{"formula": "Li₂WO₄ (lithium tungsten oxide)", "sg": "C2/m", "xc": "r2SCANh", "formation energy [eV/atom]": -2.34, "experimental value": "Li2WO4 (R-3): formation enthalpy -1603 kJ/mol, or -2.373 eV/atom"}
{"formula": "Pb₂GaSbSe₅", "sg": "Pnma", "xc": "r²SCAN", "formation energy [eV/atom]": -0.56}
{"formula": "Mg2ZnS3", "sg": "Cmc21", "xc": "r²SCAN", "formation energy [eV/atom]": -1.42}
{"formula": "ordered In₀.₅Ga₁.₅O₃", "sg": "R-3", "xc": "r²SCAN", "formation energy [eV/atom]": -1.98}